Computed values

Formula & Symmetry & Theory & Formation energy per atom [eV/atom] & lab value \\
\hline
GdPd2Al3 & P6/mmm & r2SCAN & -0.88 & - \\
CaCoO3 & P-1 & r2SCAN+U & -1.89 & - \\
Ti4V2Al3N3 & C2/c & r2SCAN & -1.16 & - \\
Rh2HfIn & I4/mmm & r2SCAN & -0.87 & - \\
Ra2SrBi2 & Cmc21 & r2SCAN+rVV10 & -1.05 & - \\
Cu2Mg(PO4)2 & C2 & r2SCAN+U & -2.09 & - \\
YCuSn2 & P4/nmm & r2SCAN & -0.48 & - \\
C20H26N4NiO8 & P-1 & r2SCAN+rVV10 & -0.30 & - \\
Dy(IO3)3 & P21/c & r2SCAN & -1.06 & Dy(IO3)3 (phase not stated): formation enthalpy = -329 kcal/mol (298 K) \\
LaPd3Si & Imma & r2SCAN & -0.83 & - \\
ordered Hf0.75Zr0.25Ir3 & P4/mmm & r2SCAN & -0.84 & - \\
C12H11N5O6S & P-1 & r2SCAN+rVV10 & -0.25 & - \\
Sr3CoInO6 & R-3c & r2SCAN+U & -2.48 & - \\
Ti6InSb2 & P-62m & r2SCAN & -0.35 & - \\
Pd4InSn12 & Im-3 & r2SCAN & -0.16 & - \\
C7H7BO3 & C2/c & r2SCAN+rVV10 & -0.49 & - \\